Calculated properties

compound, theory, remark, work of separation [J/m²], work of adhesion (at most twice the metal's surface energy) [J/m²], contact angle [degrees]
film of Pd(111) on Ti-terminated PbTiO3(100), r2SCAN+rVV10, this method failed a lab check: a work of adhesion's change between two substrates, 1.36, 1.36, 106